First-principles data

orthorhombic CoFeSi [Pnma], +2.4% isotropic strain within the (010) plane; DFT-r2SCAN; near-Fermi-level density of states (DOS, window half-width ≈ 0.4 eV): 0.676 states/eV per atom; spin polarization ratio near the Fermi energy: -47.51 %; largest local spin magnetic moment μ_spin: 2.336 μ_B
monoclinic AlBa4InP2Sn2 [Pm]; DFT-PBEsol; calculated E_gap: 0.0 eV